crystal  space group  theory  result
AuAlTe₂  P1̄, No. 2  r2SCAN+rVV10  effective electron mass at 8° to the b* axis 0.23 mₑ; effective electron mass at 11° to the c direction 0.56 mₑ; electron mass in a direction 8° away from the perpendicular to the b–c plane 0.63 mₑ
CsGaCl₃  P1̄, No. 2  r2SCAN+rVV10  effective electron mass along a direction 19° from [010] 0.87 mₑ; effective electron mass at 20° to the ab-plane normal 1.0 mₑ; electron mass in a direction 4° away from the perpendicular to the b–c plane 6.3 mₑ
BaMnO₂I  Cmcm, No. 63  r2SCAN+U+rVV10  electron effective mass along the c axis 1.0 mₑ; electron effective mass me* along the a direction 7.8 mₑ
Ba₄FeTi₂O₁₀  Cmce, No. 64  r2SCAN+U  electron effective mass along the c axis 1.8 mₑ; electron effective mass me* along the a direction 5.3 mₑ; me* along b 10 mₑ
Sr₂AgIrO₆  P1̄, No. 2  r²SCAN  effective mass mn* for electrons 5° away from [11̄0] 1.8 mₑ; effective electron mass at 6° to the c direction 3.0 mₑ; effective mass mn* for electrons 10° away from [110] 14 mₑ
PdSe4S2Br2  P-1  r2SCAN+rVV10  effective mass mn* for electrons 19° away from [11̄0] 0.40 mₑ; effective mass mn* for electrons 9° away from [011̄] 2.5 mₑ; me* at 31° from a 14 mₑ
BN  Fmm2, No. 42  r2SCAN+rVV10  electron effective mass along the c axis 0.22 mₑ; me* along b 0.73 mₑ; electron effective mass me* along the a direction 2.2 mₑ
RbCoRhCl₆  C2, No. 5  r2SCAN+U+rVV10  me* along [101] 8.7 mₑ; effective mass mn* for electrons 11° away from [101̄] 9.4 mₑ; me* along b 12 mₑ